Calculated properties

Ni2Al3 (P-3m1, no. 164), Ni vacancy (V_Ni)
functional: RPBE + transition-state theory with r2SCAN vibrations
remark: the same calculation in r2SCAN missed its lab check on diffusion in compounds
log10 D_defect (cm²/s) at 300 °C, in-plane (⊥ c): -21.2

tungsten (Im-3m, no. 229), neutral vacancy (V_W)
functional: optB86b-vdW on r2SCAN geometries
remark: not checked against measurements
defect formation energy: 3.27 eV

the gas-phase ion-pair formation e⁻ + MoCl4(NH2) → MoCl3(NH2)⁺ + Cl⁻ + e⁻
functional: B2GP-PLYP-D3(BJ)//ωB97X-D3(BJ)
remark: not checked against measurements
thermodynamic threshold (T = 0 K): 6.95 eV

reaction Co(iPr-amd)* → Co(CH3CH(CH2)NC(CH3)NCH(CH3)CH3)* + H* on Co(0001), iPr-amd: N,N'-diisopropylacetamidinate
functional: rev-vdW-DF2
remark: this method puts whole depositions too far uphill
reaction energy with each species adsorbed separately: -0.11 eV

non-crystalline In–Ga–Zn oxide with [In]:[Ga]:[Zn] = 4:2:3, O atom (bonded to 1 In and 1 Ga; 3.06 Å from the defect) at interstitial H (charge -1; as H on metal; nearest metals In at 1.8 Å, Zn at 1.8 Å, Ga at 2.8 Å, In at 2.9 Å and Zn at 3.0 Å)
functional: DFT (r2SCAN)
remark: such values missed their lab check; a learned potential made the glass; usually not the lowest form at this charge
¹⁷O quadrupolar coupling constant C_Q: 4.81 MHz
η (EFG): 0.61

niobium (Im-3m, no. 229), fully relaxed (110)[1-11] shear deformation
functional: RPBE
remark: the same calculation in r2SCAN missed its lab check
ideal shear strength τ_max (first peak of true stress vs. strain): 6.64 GPa

B in place of one Si atom 5.0 Å below the Ni/Si-terminated NiSi(010) surface, axes b < a < c
functional: rev-vdW-DF2
vertical position of B above the clean surface's outermost atoms: -5.07 angstrom
off-site relaxation distance of boron: 0.13 angstrom
closest boron–nickel contact distance: 2.09 angstrom
partial charge on B from Bader analysis: -0.10 e
maximum host-atom displacement Δr_max: 0.32 angstrom

reaction Al(CH3CH(CH2)CH3)2(Me-amd)* → Al(CH3CH(CH2)CH3)(Me-amd)* + CH3CH(CH2)CH3* on Al-terminated RuAl(100), Me-amd: N,N'-dimethylacetamidinate
functional: harmonic transition-state theory on RPBE//rev-vdW-DF2
log10 of the reverse rate constant in s⁻¹ at 300 °C, per site at unit coverages: 5.1
log10 of the reaction probability per gas-surface collision at 300 °C: -13.9

Ga dangling bond with two As and one O back-bond near the Al2O3/Ga-terminated GaAs(001) interface, 0.5 Å into the GaAs from interface 2, the lower cation-terminated (001) face of GaAs against Al2O3, total charge 0, reaction: among the atoms of Ga• + HCl, a step that breaks Ga-As, O-Al, O-Al and O-H and forms Ga-H, Al-O and O-Al
functional: r2SCAN+rVV10
remark: one path at one site in one model; an end point may not be fully relaxed; may include a change elsewhere in the stack; the path dips below its end; not checked against measurements
energy of the final state with respect to the neutral dangling bond plus free HCl: -0.46 eV

the gas-phase dissociative electron attachment e⁻ + CH2FCH2F → CH2FCHF⁻ (as loosely held pieces) + H, parent molecule: 1,2-difluoroethane
functional: r2SCAN-D4//ωB97X-D3(BJ)
remark: not checked against measurements
thermodynamic threshold (T = 0 K): 2.05 eV

gas-phase oxidative addition CoCp(CO) + CH3CH2I → Co(C2H5)CpI(CO)
functional: r2SCAN-D4//ωB97X-D3(BJ)
remark: the same calculation in ωB97M-V missed its lab check on activation energies; spin-contaminated; backside and radical paths weren't searched
singlet TS enthalpy relative to isolated reactants (T = 298 K): 27.0 kJ/mol

regular Si-Si bond near the interface of SiO2 on relaxed Si0.25Ge0.75(001), 0.7 Å into the Si0.25Ge0.75 from interface 2, total charge +1, reaction: Si-H-Si → Si-Si + H on a nearby anion
functional: HSE06 + transition-state theory with a kT/h prefactor
remark: one path at one site in one model; the products have a lower arrangement; not checked against measurements
log10 of the backward rate constant in s⁻¹, including ZPE correction, at 125 °C: -2.5
log10 of the backward rate constant in s⁻¹, including ZPE correction, at 400 °C: 4.0

the reaction CH2OH* → HCHO* + H* on Ni(111)
functional: harmonic transition-state theory on RPBE//rev-vdW-DF2
log10 of the forward rate constant in s⁻¹ at 200 °C: 7.3
log10 of the forward rate constant in s⁻¹ at 300 °C: 8.4
log10 of the forward rate constant in s⁻¹ at 400 °C: 9.1
log10 of the reverse rate constant in s⁻¹ at 300 °C, per site at unit coverages: 5.0

a-InGaZnO4 (low density, 5.53 g/cc), Ga atom (bonded to 4 O; 2.50 Å from the defect) at interstitial H (charge -1; as a hydroxyl; nearest metals In at 2.5 Å, Ga at 2.5 Å, Ga at 2.6 Å, Zn at 2.6 Å and In at 3.1 Å)
functional: DFT (r2SCAN)
remark: such values missed their lab check; a learned potential made the glass; metals trap two of the electrons, and in HSE06 such forms are almost never as stable as charge +1; includes a lasting rearrangement of the glass; the sign means little, as η is near 1
NQCC C_Q for Ga-71: -23.5 MHz
η (EFG): 0.99

copper dialuminide (I4/mcm, no. 140), vacancy-assisted Na migration, substituting for Al, as a complex with a vacant Al site
functional: RPBE on r2SCAN geometries
remark: not checked against measurements; an upper bound; activation energies built on it missed their lab check
activation energy for migration within the (110) plane: 1.39 eV
upper bound on the migration barrier for three-dimensional diffusion: 1.58 eV
highest saddle-point energy for solute jumps, relative to the most stable solute–vacancy pair: 0.97 eV

the reaction Rh(EtCp)(cod)(g) + 9/2 CH3CH(CH3)OH(g) → Rh(s) + 9/2 CH3C(CH3)O(g) + 15/2 C2H4(g), cod: 1,5-cyclooctadiene
functional: ωB97M-V with measured sublimation enthalpies
remark: this method missed its lab check
heat of reaction at 298 K (ΔH): 4.84 eV

gaseous Al(CF3)3, name: tris(trifluoromethyl)aluminium
functional: ωB97M-V//ωB97X-D3(BJ)
F 2p character of the vertically ionized orbital: 45 %
C 2p character of the vertically ionized orbital: 25 %
Al 3p character of the vertically ionized orbital: 14 %
C 2s character of the vertically ionized orbital: 11 %
share of the vertical-ionization hole orbital not accounted for by the isolated atoms' occupied shells: 5 %
RMS radius of the vertically ionized orbital: 2.1 angstrom

quartz (silica) (P3_221, no. 154), Mg–N complex (Mg_Si–N_O), charge 0, spin 1/2, about C1 symmetry, nucleus: Mg with 3 O at 1.84 to 2.30 Å and 1 N at 2.10 Å, part of the defect, 2.1 Å from the atom with the most spin
functional: hybrid DFT (HSE06)
remark: the isotropic part lacks core polarization
²⁵Mg isotropic hyperfine coupling constant: 2.56 MHz
axial component b of the ²⁵Mg hyperfine tensor (A∥ = A_iso + 2b): -0.34 MHz

Cl2 on the bare TiN(100) surface, coverage 0.86 per nm², reacted: split into 2 × Cl (on Ti), 1 Cl-Cl bond opened
functional: r2SCAN+rVV10
q_Bader(adsorbate), summed over its original atoms: -1.34 e
adsorbate-induced work-function shift, Δφ: 1.59 eV

non-crystalline In–Ga–Zn oxide with [In]:[Ga]:[Zn] = 5:1:6, O atom (neighbours Ga at 1.89 Å (which has 4 O), Zn at 2.04 Å (4 O), In at 2.13 Å (6 O), In at 2.44 Å (6 O)), sample 1, generated by quenching, no defect introduced, smeared by 1 eV, energy axis anchored to the peak position measured for ZnO
functional: LAK with a full core hole on r2SCAN geometries
remark: such values missed their lab check; a learned potential made the glass
oxygen K-edge XAS onset (0.25 Mb cross-section threshold): 532.14 eV
absorption-weighted mean photon energy ⟨E⟩ at the O K edge from 528 to 548 eV: 538.39 eV
O K-edge XAS peak position (1st of 3 peaks): 534.2 eV
hν at the 2nd of 3 O K-edge absorption maxima: 537.2 eV
O K-edge XANES peak position (peak 3 of 3): 543.6 eV

Si2N2O (Cmc21), Al on Si's site next to a vacancy of N, charge +1, spin 1/2, about C1 symmetry, nucleus: Si with 1 O at 1.62 Å and 3 N at 1.71 to 1.75 Å, 2.89 Å from the atom with the most spin
functional: r2SCAN on HSE06 geometries
remark: this charge is never the stable one; not fully relaxed
spin-up minus spin-down electron count in the atom's Voronoi cell: 0.006 electrons

IrH(PF3)3* dissociation to Ir(PF3)3* + H* on Si-terminated IrSi(011) (cell axes ordered b < a < c)
functional: rev-vdW-DF2
remark: this method missed its lab check
ETS − EIS, with the adsorbed reactant as initial state: 0.01 eV

O_i in a-In-Ga-Zn-O (In:Ga:Zn = 2:1:3), at a site where it rests at charge 0 as a peroxide ion, with O bonded to Zn at 2.14 Å, In at 2.27 Å, In at 2.34 Å, and O bonded to Zn at 2.06 Å, Zn at 2.07 Å, Ga at 2.23 Å
functional: hybrid DFT (HSE06)
remark: a learned potential made the glass; not checked against measurements, and a related check on crystals missed; a single hole may be bound too weakly; one site in one model
charge-state transition level (0/-) under the CBM: -0.35 eV
acceptor ionization energy (0/-): 2.58 eV

CuAl2-type AgIn2
functional: hybrid DFT (HSE06)
remark: not checked against measurements
G/A (ballistic) across (001): 0.824 ×10¹⁵ S/m²
G/A (ballistic) across (100): 0.809 ×10¹⁵ S/m²
G/A (ballistic) across (110): 0.745 ×10¹⁵ S/m²
G/A (ballistic) across (101): 0.786 ×10¹⁵ S/m²
G/A (ballistic) across (111): 0.802 ×10¹⁵ S/m²
ballistic conductance per area, mean over all planes: 0.795 ×10¹⁵ S/m²